With HSE06, we obtain for Si on C's site near the interface of SiO2 on the polar faces of 4H-SiC (model 3) (5.8 Å into the 4H-SiC from interface 2, the C face, (000-1), of 4H-SiC against SiO2, at a site bonded to 4 Si) (remark: one site in one model; one charge is only metastable; this method missed its lab check) a vertical level above valence band of 4H-SiC (charge +2 to +1) of 0.03 eV, a relaxation energy after the vertical transition (charge +2 to +1) of 0.27 eV and a mass-weighted displacement ΔQ between the charge states (+2/+1) of 1.1 amu^½ Å.